Calculated properties

1. Ge3NbN5(0001) surface (space group P-3m1, trigonal): r2SCAN workfunction 5.5 eV
2. BaCu3AuTe2(013) surface (space group P21/m, monoclinic): r2SCAN workfunction 3.8 eV
3. DyZrPb(001) surface (space group P4/nmm, tetragonal): r2SCAN workfunction 3.0 eV
4. Ta6InSb(201) surface (space group Pm-3, cubic): PBEsol workfunction 4.4 eV